According to DFT (LDA), Bi2SSeTe [No. 160] has a lowest q = 0 optical phonon frequency ν_opt (minus sign if imaginary) of 43.04 cm⁻¹.